Calculated properties

1. V₃B₂ (space group P4/mbm, #127), [001]–[100] shear strain: +4.5%: PET-MAD-S 1.6 (machine-learned potential) energy relative to the unstrained cell 12.07 meV/atom, shear stress 8.882 GPa
2. Zr₃TiPt₄Si₄ (space group Pm, #6), -1% isotropic strain within the (001) plane: PET-MAD-S 1.6 (machine-learned potential) energy relative to the unstrained cell 2.966 meV/atom, mean in-plane stress, positive in tension -3.034 GPa
3. zirconium titanate (ZrTiO₄) (space group Pmma, #51), ε_biax = -4.5% in the (001) plane, all other strains zero: GGA-PBE energy relative to the unstrained cell 79.25 meV/atom, mean in-plane stress, positive in tension -24.03 GPa
4. CaF2-type cobalt disilicide, ε_biax = +2% in the (001) plane, all other strains zero: GFN1-xTB (tight binding) energy relative to the unstrained cell 11.87 meV/atom, mean in-plane stress, positive in tension 6.475 GPa
5. GeSi₄ (space group R3m, #160), +2% strain along the [0001] axis, no transverse cell relaxation: Tersoff (force field) energy relative to the unstrained cell 4.614 meV/atom, uniaxial stress, positive in tension 3.559 GPa
6. Bi2S3, sheet, -2% biaxial strain in its plane: PET-MAD-S 1.6 (machine-learned potential) energy relative to the unstrained cell 5.975 meV/atom, mean in-plane stress, positive in tension -1.745 N/m
7. 18R-zinc sulfide (space group R3m, #160), +0.5% axial strain in the [0001] direction: Stillinger-Weber (force field) energy relative to the unstrained cell 0.095 meV/atom, uniaxial stress, positive in tension 0.312 GPa
8. Sn2PtS5Se (space group P3m1), -0.5% uniaxial strain along [0001]: LDA (remark: doubtful: it includes the strain energy of another functional's geometry) energy relative to the unstrained cell -0.584 meV/atom
9. Sc₄InN₅ (space group R-3m, #166), +0.75% axial strain in the [11-20] direction: PET-MAD-S 1.6 (machine-learned potential) energy relative to the unstrained cell 0.738 meV/atom, uniaxial stress, positive in tension 2.722 GPa
10. Co₃NiSi₈ (space group C2/m, #12), +2.4% isotropic strain within the (100) plane: GFN1-xTB (tight binding) energy relative to the unstrained cell 10.82 meV/atom, mean in-plane stress, positive in tension 4.917 GPa
11. SnGeSiN₄ (space group P2₁/m, #11), -3% isotropic strain within the (001) plane: LDA energy relative to the unstrained cell 22.25 meV/atom, mean in-plane stress, positive in tension -9.396 GPa
12. wurtzite indium phosphide (space group P6₃mc, #186), -1.6% axial strain in the [1-100] direction: GFN1-xTB (tight binding) energy relative to the unstrained cell 1.570 meV/atom, uniaxial stress, positive in tension -1.174 GPa
13. ScGa3Al2N6 (space group Cm), +1.5% uniaxial strain along [100], other dimensions held: GGA-PBE energy relative to the unstrained cell 2.192 meV/atom, uniaxial stress, positive in tension 4.110 GPa
14. Ni5Al3 (space group Cmmm), -2% biaxial strain in the (001) plane: EAM (force field) energy relative to the unstrained cell 8.325 meV/atom, mean in-plane stress, positive in tension -6.068 GPa
15. W₃MoO₁₂ (space group P4, #75), -3% isotropic strain within the (001) plane: PET-OMAD-S (machine-learned potential) energy relative to the unstrained cell 13.13 meV/atom, mean in-plane stress, positive in tension -5.775 GPa
16. Si₃Ge₂Sn (space group P3m1, #156), ε_biax = +1% in the (0001) plane, all other strains zero: r²SCAN energy relative to the unstrained cell 2.543 meV/atom, mean in-plane stress, positive in tension 1.833 GPa